DFT results

compound, space group, functional, remark, magnetic moment [Bohr magnetons per atom]
tellurobismuthite (dibismuth tritelluride), -, r²SCAN+D4, -, 0.00
PON, I-4m2, DFT-r2SCAN, -, 0.00
Yb2PtS4 (ytterbium platinum sulfide), Cmmm, DFT-r2SCAN, the magnetic order is undecided, 0.00
Ag2SrSiS4, I-42m, r²SCAN+rVV10, -, 0.00
Si2I2Br3, P-1, r²SCAN+D4, -, 0.00
Sr-Cd-Pb compound Sr5CdPb3, P6_3/mcm, DFT-r2SCAN, -, 0.09
rubidium calcium trichloride, R-3, r²SCAN+rVV10, -, 0.00
Mo5FeB2 (molybdenum iron boride), I4/mcm, DFT-r2SCAN, -, 0.00
Mn3CoRh2As3, Amm2, DFT-r2SCAN, -, 1.16
Na2MnVO4 (sodium manganese vanadium oxide), Pc, DFT-PBE, -, 0.50
AgPbAsSe3, Cm, r²SCAN+rVV10, -, 0.00
NaMnHS, Cc, r²SCAN+rVV10, -, 0.00